Formula & Symmetry & System & Method & Remark & Result \\
\hline
CaTi$_2$O$_5$ (calcium titanium oxide) & Pbam & - & r²SCAN & - & high-frequency edge of the phonon DOS 848 1/cm; mean vibrational frequency 377 1/cm; first-moment Debye temperature 723 K; largest gap in the vibrational density of states (VDOS) 9 1/cm; vibrational energy at 0 K 70.1 meV per atom; specific heat c$_v$ at 298 K 0.693 J/(g K) \\
Ag$_2$GeTeO$_6$ & R3 & CB electrons & r²SCAN + SOC & The undoped crystal's own electrons and holes change the coefficient by 10 μV/K or more up to 10¹⁸ per cm³ at 900 K, and the second set's often at heavier doping and lower temperature too. Those values hang on the gap, and on giving electrons and holes the same relaxation time. r2SCAN usually makes a gap too narrow. HSE06 gives these bands a gap of 1.97 eV & peak τ-scaled power factor σS²/τ at 300 K 2.2 ×10¹⁰ W/(m K² s); peak τ-scaled power factor σS²/τ at 600 K 6.0 ×10¹⁰ W/(m K² s); peak τ-scaled power factor σS²/τ at 900 K 11 ×10¹⁰ W/(m K² s) \\